| Crystal | Symmetry | System | Functional | Remark | Result |
|---|---|---|---|---|---|
| WMo3Se2Te6 | P3m1, trigonal | - | DFT (PBE) | - | directionally averaged hole effective mass (harmonic mean) 0.697 mₑ |
| SnGe3Te4 | Cm | - | DFT (PBEsol) | - | mean atomic volume 27.2 A^3/atom |
| NbWS4 | P-6m2, hexagonal | - | rev-vdW-DF2 | - | formation energy per atom -1.08 eV/atom |
| GaAlO3 | Cm, monoclinic | biaxially strained by -2% in the (001) plane | DFT (PBE) | - | lattice constant a 11.98 angstrom; cell length b 2.951 angstrom; cell length c 5.838 angstrom; mass per unit volume 4.791 g/cm3; average nearest-neighbor distance 1.833 angstrom; shortest O–neighbor distance in the first coordination shell 1.779 angstrom |
| CaLa2Ti | P-3m1, trigonal | - | optB88-vdW | - | DOS within ~0.2 eV of EF 1.503 states/eV per atom; Fermi-surface average of vF 2.197 10⁵ m/s |
| TaNbP2 | Pmm2 | - | PET-OMAD-S (machine-learned potential) | without LO-TO splitting | highest phonon wavenumber at q = 0 (without LO–TO splitting) 376 cm^-1 |
| Cs2RbI3 | I4/mmm, tetragonal | +3% [001] uniaxial strain | MACE-MPA-0+D3(BJ) (machine-learned potential) | without LO-TO splitting | highest phonon wavenumber at q = 0 (without LO–TO splitting) 81 cm^-1 |
| Ti2CN | Pmm2, orthorhombic | +1.6% [010] uniaxial strain | DFT (PBEsol) | - | mean atomic volume 10.1 A^3/atom |